Simulation summary

crystal, theory, result
hexagonal MoTe2(0001) with a PtO2(010) overlayer, r2SCAN+rVV10 with HSE06 band edges, E_v(PtO2) - E_v(MoTe2) -1.04 eV; E_c(PtO2) - E_c(MoTe2) -0.133 eV
AlP(111)A with a GaSe(0001) (P63/mmc) overlayer, r2SCAN+rVV10 with HSE06 band edges, E_v(GaSe) - E_v(AlP) -0.755 eV; E_c(GaSe) - E_c(AlP) -1.23 eV